First-principles data

When unstrained CrTe (NiAs type, P63/mmc) is measured, the ordered moment is 2.45 μB (for Cr). At the DFT-PBE level, NiAs-type chromium(II) telluride (shear strain of +1.8% between the [1-100] and [0001] directions) shows a density of states within about 0.2 eV of the Fermi level of 0.559 states/eV per atom, a spin polarisation near the Fermi level of 41.90 %, a largest spin moment on one atom of 3.361 μB, an energy relative to the unstrained cell of 0.680 meV/atom and a shear stress of 0.514 GPa. When unstrained BN (hexagonal, P63/mmc) is measured, the band gap is 5.95 eV (single crystal, direct). At the HSE06@PBE level, BN (space group Fmm2) (-0.75% biaxial strain in the (010) plane) shows a computed band gap of 4.7 eV. At the DFT (LDA) level, Ga₂GeSiO₇ (space group Cm) (remark: doubtful: it includes the strain energy of another functional's geometry) shows a formation energy of -2.3 eV per atom. At the DFT-PBE level, BeGa₂O₄ (space group P2₁/m) (biaxially strained by +1.2% in the (001) plane) shows an energy relative to the unstrained cell of 2.163 meV/atom and a mean in-plane stress, positive in tension of 2.458 GPa.